ωB97M(2)//PBE0-D3(BJ) run on gas-phase reaction GeH3(OiPr) → GeH3(OH) + propene (remark: not checked against measurements) finished: ΔH‡ (298 K), one step = 255.9 kJ/mol
r²SCAN-D4//ωB97X-D3(BJ) run on WO2Cl2 + CH3OH → WO2(CH3O)Cl + HCl (gas-phase protonolysis) (remark: the same calculation in ωB97M-V missed its lab check on activation energies) finished: enthalpy of activation at 298 K (singlet pathway, from separated reactants) = 7.3 kJ/mol
PBE0-D3(BJ) run on gas-phase reaction AlH3(NMe3) + HF → AlH2F(NMe3) + H2 (remark: not checked against measurements; the reactants first form a complex; the barrier from the reactants' complex may be much higher) finished: ΔH‡ (298 K), one step, relative to separated reactants = -9.6 kJ/mol, activation entropy at 298 K and 1 bar for a single step, relative to separated reactants = -135 J/(mol K)
PBE0-D3(BJ) run on the gas-phase reaction Nb((CH3)3CN)(N(CH3)2)3 → Nb((CH3)3CN)(CH3NCH2)(N(CH3)2) + HN(CH3)2 (remark: the same calculation in ωB97M-V missed its lab check on main-group barriers; the saddle lies below the separated products) finished: enthalpy of activation at 298 K for a single step = 134.1 kJ/mol, one-step entropy of activation (298 K, 1 bar) = -19 J/(mol K)
optB88-vdW//PBE0-D3(BJ) run on gas-phase reaction SiH3N(CH3)2 → HN(CH3)2 + SiH2 (remark: the same calculation in ωB97M-V missed its lab check on main-group barriers; the saddle lies below the separated products) finished: enthalpy of activation at 298 K for a single step = 247.3 kJ/mol
PW6B95-D3(BJ)//ωB97X-D3(BJ) run on abstraction InF3(g) + CH3(g) → InF2(g) + CH3F(g) (remark: the same calculation in ωB97M-V missed its lab check on activation energies) finished: ΔH‡ (298 K, doublet path, vs. separated reactants) = 39.5 kJ/mol
CCSD(T)//ωB97X-D3(BJ) run on the gas-phase protolysis SiCl(CH3)3 + HCl → SiCl2(CH3)2 + CH4 (remark: the same calculation in ωB97M-V missed its lab check on activation energies) finished: enthalpy of activation at 298 K (singlet pathway, from separated reactants) = 162.9 kJ/mol
ωB97M(2)//PBE0-D3(BJ) run on gas-phase reaction SbBr3 + HF → SbFBr2 + HBr (remark: not checked against measurements; the barrier from the reactants' complex may be much higher) finished: ΔH‡ (298 K), one step, relative to separated reactants = 64.4 kJ/mol
PBE0-D3(BJ) run on gas-phase reaction Mg(NEtMe)2 → MgH(NEtMe) + MeN=CHMe (remark: not checked against measurements; the saddle lies below the separated products) finished: ΔH‡ (298 K), one step = 116.7 kJ/mol, activation entropy ΔS‡ at T = 298 K and p = 1 bar for a single step = 0 J/(mol K)
PW6B95-D3(BJ)//ωB97X-D3(BJ) run on gas-phase reaction Si(CH3)3(OCH3) + SiH(OSiH3)3 → SiH(CH3)3 + Si(OCH3)(OSiH3)3, second reactant: a molecular model of a hydride; surface modeled: silica (remark: not checked against measurements) finished: enthalpy of activation at 298 K (singlet pathway, from separated reactants) = 96.5 kJ/mol
CCSD(T)//ωB97X-D3(BJ) run on CrO2Cl2 + HCOOH → CrO2(HCOO)Cl + HCl (gas-phase protonolysis) (remark: the same calculation in ωB97M-V missed its lab check on activation energies; its basis overbinds saddles with such heavy atoms, so the barrier is probably too low) finished: enthalpy of activation at 298 K (singlet pathway, from separated reactants) = 50.5 kJ/mol
r²SCAN-D4//PBE0-D3(BJ) run on gas-phase reaction SeBr2 + H2O → SeBr(OH) + HBr (remark: not checked against measurements; the barrier from the reactants' complex may be much higher) finished: ΔH‡ (298 K), one step, relative to separated reactants = 73.2 kJ/mol
RPBE//PBE0-D3(BJ) run on gas-phase reaction Cu(Me-amd) → CuH + CH3NC(CH3)NCH2, Me-amd: N,N'-dimethylacetamidinate (remark: the same calculation in ωB97M-V missed its lab check on main-group barriers; the saddle lies below the separated products) finished: enthalpy of activation at 298 K for a single step = 29.6 kJ/mol
r²SCAN-D4//PBE0-D3(BJ) run on gas-phase reaction AlH(CH3)2 → Al(CH3) + CH4 (remark: the same calculation in ωB97M-V missed its lab check on main-group barriers) finished: enthalpy of activation at 298 K for a single step = 287.8 kJ/mol
r²SCAN-D4//PBE0-D3(BJ) run on the gas-phase reaction WOCl4 + NH3 → WOCl3(NH2) + HCl (remark: not checked against measurements; the barrier from the reactants' complex may be much higher) finished: ΔH‡ (298 K), one step, relative to separated reactants = 51.1 kJ/mol
ωB97M-V//PBE0-D3(BJ) run on the gas-phase reaction InMe2(NiPr2) → InHMe2 + iPrN=CMe2 (remark: not checked against measurements) finished: ΔH‡ (298 K), one step = 120.1 kJ/mol, one-step Gibbs energy of the transition state relative to the reactants at 298 K and 1 bar = 124 kJ/mol, one-step Gibbs energy of the transition state relative to the reactants at 500 K and 1 bar = 125 kJ/mol, one-step Gibbs energy of the transition state relative to the reactants at 700 K and 1 bar = 125 kJ/mol
PBE0-D3(BJ) run on gas-phase reaction Al(NEt2)3 + NH3 → Al(NH2)(NEt2)2 + HNEt2 (remark: not checked against measurements; the saddle lies below the separated products; the reactants first form a complex; the barrier from the reactants' complex may be much higher) finished: ΔH‡ (298 K), one step, relative to separated reactants = -41.2 kJ/mol, activation entropy at 298 K and 1 bar for a single step, relative to separated reactants = -172 J/(mol K)
r²SCAN-D4//ωB97X-D3(BJ) run on gas-phase oxidative addition Ru(C2H5)Cp(CO) + HI → RuH(C2H5)CpI(CO) (remark: the same calculation in ωB97M-V missed its lab check on activation energies) finished: enthalpy of activation at 298 K (singlet pathway, from separated reactants) = 14.5 kJ/mol
CCSD(T)//PBE0-D3(BJ) run on gas-phase reaction SiEt4 + H2O → SiEt3(OH) + C2H6 (remark: not checked against measurements; the barrier from the reactants' complex may be much higher) finished: ΔH‡ (298 K), one step, relative to separated reactants = 210.3 kJ/mol
ωB97M-V//ωB97X-D3(BJ) run on gas-phase reaction Mo(CO)5 + SiH3OH → MoH(OSiH3)(CO)5, second reactant: a molecular model of a lone silanol, in its smallest model; surface modeled: silica (remark: not checked against measurements) finished: enthalpy of activation at 298 K (singlet pathway, from separated reactants) = 79.0 kJ/mol
ωB97M-V//PBE0-D3(BJ) run on gas-phase reaction Sn(tBu)(NMe2)3 + H2O → Sn(tBu)(NMe2)2(OH) + HNMe2 (remark: not checked against measurements; the reactants first form a complex; the barrier from the reactants' complex may be much higher) finished: ΔH‡ (298 K), one step, relative to separated reactants = -5.7 kJ/mol, one-step Gibbs free energy barrier at 298 K and 1 bar relative to the separated reactants = 45 kJ/mol, one-step Gibbs free energy barrier at 500 K and 1 bar relative to the separated reactants = 77 kJ/mol, one-step Gibbs free energy barrier at 700 K and 1 bar relative to the separated reactants = 109 kJ/mol
rev-vdW-DF2//PBE0-D3(BJ) run on gas-phase reaction AlH2(dmap) → AlH(CH3N(CH3)CH2CH(CH2)O) + H2, dmap: 1-dimethylamino-2-propoxide (remark: the same calculation in ωB97M-V missed its lab check on main-group barriers) finished: enthalpy of activation at 298 K for a single step = 230.9 kJ/mol
r²SCAN-D4//PBE0-D3(BJ) run on gas-phase reaction Al(N(CH3)2)2(iPr-amd) → Al(CH3CH(CH2)NC(CH3)NCH(CH3)CH3)(N(CH3)2) + HN(CH3)2, iPr-amd: N,N'-diisopropylacetamidinate (remark: the same calculation in ωB97M-V missed its lab check on main-group barriers; the saddle lies below the separated products) finished: enthalpy of activation at 298 K for a single step = 203.5 kJ/mol
ωB97M(2)//PBE0-D3(BJ) run on gas-phase reaction Hf(NEtMe)4 + H2O → Hf(NEtMe)3(OH) + HNEtMe (remark: not checked against measurements; the reactants first form a complex; the barrier from the reactants' complex may be much higher) finished: ΔH‡ (298 K), one step, relative to separated reactants = -19.7 kJ/mol